First-principles data

According to HSE06 (partly with r²SCAN force constants) + T-matrix and Boltzmann transport, H_i in alpha-Ga2O3 (charge state +1, free-carrier scattering neglected, defect concentration 1 × 10²⁰ cm⁻³, directionally averaged) (remark: the same calculation in r2SCAN missed its lab check on dopants that give free carriers; the defect's scattering is probably a little low) has a lattice thermal conductivity reduction at 300 K of 5.7 % and a Δ(1/κ) at 300 K of 4.1 m K/kW. At the PBEsol (partly with r²SCAN force constants) + T-matrix and Boltzmann transport level, In_Ge in zinc-blende Ge0.5Si0.5 (ordered model, q = -1, n_def = 1×10²⁰ cm⁻³, without phonon-carrier scattering) (remark: the same calculation in r2SCAN missed its lab check on dopants that give free carriers; the real, disordered material conducts heat much less well) shows a lattice thermal conductivity reduction at 300 K of 49 % and a Δ(1/κ) at 300 K of 8.8 m K/kW. At the r²SCAN + T-matrix and Boltzmann transport level, B_i in AsGa (charge state +1, free-carrier scattering neglected, defect concentration 1 × 10²⁰ cm⁻³) (remark: this method missed its lab check on dopants that give free carriers; the defect's scattering is probably a little low) shows a lattice thermal conductivity reduction at 300 K of 49 % and a Δ(1/κ) at 300 K of 23 m K/kW. According to HSE06 (partly with r²SCAN force constants) + T-matrix and Boltzmann transport, F_C in C (space group #227) (uncharged, spin moment 1 μB per defect, 1e20 defects per cm³) (remark: the same calculation in r2SCAN missed its lab check; leaves out scattering by the defect's spin or reorientation; from a small supercell, whose images affect the defect strongly) has a lattice thermal conductivity reduction at 300 K of 72 % and a Δ(1/κ) at 300 K of 1.0 m K/kW. At the PBEsol (partly with r²SCAN force constants) + T-matrix and Boltzmann transport level, Zn on Cd's site in zinc-blende CdTe (space group F-43m) (neutral, 1e20 defects/cm³) (remark: the same calculation in r2SCAN missed its lab check; a lower structure may have been missed; this charge state may not be the stable one) shows a lattice thermal conductivity reduction at 300 K of 8.9 % and a Δ(1/κ) at 300 K of 16 m K/kW. According to r²SCAN + T-matrix and Boltzmann transport, F_i in 3C-CSi (space group #216) (charge state +1, free-carrier scattering neglected, defect concentration 1 × 10²⁰ cm⁻³) (remark: this method missed its lab check on dopants that give free carriers; the defect's scattering is probably a little low; may not be converged in the phonon mesh; rough, as an atom is too loosely held to be harmonic) has a lattice thermal conductivity reduction at 300 K of 39 % and a Δ(1/κ) at 300 K of 1.3 m K/kW. According to HSE06 (partly with r²SCAN force constants) + T-matrix and Boltzmann transport, Cr_Al in alpha-Al2O3 (space group #167) (neutral defect with 3 unpaired electrons, concentration 1 × 10²⁰ cm⁻³, directionally averaged) (remark: the same calculation in r2SCAN missed its lab check; leaves out scattering by the defect's spin or reorientation) has a lattice thermal conductivity reduction at 300 K of 5.1 % and a Δ(1/κ) at 300 K of 1.4 m K/kW. According to r²SCAN + T-matrix and Boltzmann transport, interstitial Cl in diamond cubic Si (space group Fd-3m) (charge +1, no free-carrier scattering, 1e20 defects/cm³) (remark: this method missed its lab check on dopants that give free carriers; rough, as an atom is too loosely held to be harmonic) has a lattice thermal conductivity reduction at 300 K of 41 % and a Δ(1/κ) at 300 K of 4.3 m K/kW. At the PBEsol (partly with r²SCAN force constants) + T-matrix and Boltzmann transport level, V_As in AlAs (charge state +1, free-carrier scattering neglected, defect concentration 1 × 10²⁰ cm⁻³) (remark: the same calculation in r2SCAN missed its lab check on dopants that give free carriers; the defect's scattering is probably a little low; a lower structure may have been missed; this charge state may not be the stable one; rough, as an atom is too loosely held to be harmonic) shows a lattice thermal conductivity reduction at 300 K of 77 % and a Δ(1/κ) at 300 K of 48 m K/kW. According to r²SCAN + T-matrix and Boltzmann transport, H_i in InP (charge state -1, free-carrier scattering neglected, defect concentration 1 × 10²⁰ cm⁻³) (remark: this method missed its lab check on dopants that give free carriers; the defect's scattering is probably a little low; rough, as an atom is too loosely held to be harmonic) has a lattice thermal conductivity reduction at 300 K of 70 % and a Δ(1/κ) at 300 K of 36 m K/kW. At the PBEsol (partly with r²SCAN force constants) + T-matrix and Boltzmann transport level, K on In's site in bixbyite In2O3 (space group Ia-3) (S6-symmetric In site, charge -2, no free-carrier scattering, 1e20 defects/cm³) (remark: the same calculation in r2SCAN missed its lab check on dopants that give free carriers; the defect's scattering is probably a little low; rough, as an atom is too loosely held to be harmonic) shows a lattice thermal conductivity reduction at 300 K of 12 % and a Δ(1/κ) at 300 K of 11 m K/kW. At the PBEsol (partly with r²SCAN force constants) + T-matrix and Boltzmann transport level, Si_N in AlN (charge state -1, free-carrier scattering neglected, defect concentration 1 × 10²⁰ cm⁻³, directionally averaged) (remark: the same calculation in r2SCAN missed its lab check on dopants that give free carriers; the defect's scattering is probably a little low; the change in the bonds probably reaches beyond the atoms calculated) shows a lattice thermal conductivity reduction at 300 K of 61 % and a Δ(1/κ) at 300 K of 4.9 m K/kW. According to r²SCAN + T-matrix and Boltzmann transport, Cr_Si in β-N4Si3 (neutral defect with 2 unpaired electrons, concentration 1 × 10²⁰ cm⁻³, directionally averaged) (remark: this method missed its lab check; leaves out scattering by the defect's spin or reorientation; this method makes the pure crystal's conductivity far too high; a defect's relative effect may be much too large) has a lattice thermal conductivity reduction at 300 K of 48 %. According to PBEsol (partly with r²SCAN force constants) + T-matrix and Boltzmann transport, As_Zn in OZn (charge state +3, free-carrier scattering neglected, defect concentration 1 × 10²⁰ cm⁻³, directionally averaged) (remark: the same calculation in r2SCAN missed its lab check on dopants that give free carriers; the defect's scattering is probably a little low) has a lattice thermal conductivity reduction at 300 K of 45 % and a Δ(1/κ) at 300 K of 17 m K/kW. According to HSE06 (partly with r²SCAN force constants) + T-matrix and Boltzmann transport, Mg_In in AsIn (charge state -1, free-carrier scattering neglected, defect concentration 1 × 10²⁰ cm⁻³) (remark: the same calculation in r2SCAN missed its lab check on dopants that give free carriers; the defect's scattering is probably a little low; the change in the bonds probably reaches beyond the atoms calculated) has a lattice thermal conductivity reduction at 300 K of 28 % and a Δ(1/κ) at 300 K of 14 m K/kW. At the PBEsol (partly with r²SCAN force constants) + T-matrix and Boltzmann transport level, H_i in Ge (charge state -1, free-carrier scattering neglected, defect concentration 1 × 10²⁰ cm⁻³) (remark: the same calculation in r2SCAN missed its lab check on dopants that give free carriers; from a small supercell, whose images affect the defect strongly; the host's gap nearly or wholly closes in this functional; sensitive to a small gap between the defect's levels) shows a lattice thermal conductivity reduction at 300 K of 25 % and a Δ(1/κ) at 300 K of 6.8 m K/kW.